Computed values

* bare Ta(110) slab, surface Ta atom (bonded to 2 H and 10 Ta, and to C and Si of the adsorbate; 0.2 Å above the adsorbate-free surface's top heavy atom) beside reacted SiHMe3 (split into C3H9Si (on Ta) and H (on Ta)), coverage 0.81 per nm²: r2SCAN ΔSCF on r2SCAN+rVV10 geometries (remark: its lab check passed, but had no case like this; other products may be lower) Ta 4f7/2 binding energy (referenced to the Fermi level, calibrated to one measured line) 22.28 eV, binding energy offset of the tantalum 4f7/2 photoemission peak from the substrate's own peak 0.71 eV, Ta 4f7/2 CLS in the initial-state approximation, relative to the substrate peak 0.78 eV, Ta 4f7/2 final-state shift vs. the substrate line -0.07 eV